tetragonal Cr-Pd-Cu compound CrPd14Cu [P4/mmm] was studied in r2SCAN, where its average Bader charge of Cr equals 1.06 e, its average Bader charge of Pd equals -0.10 e and its average Bader charge of Cu equals 0.31 e.
Within r2SCAN, Ag3Zn2Al [Cmmm] is found to have a width of the photon-energy range with hyperbolic dispersion of 0.00 eV and a mean ε2 over 800–2500 nm (interband only, no Drude term) of 15.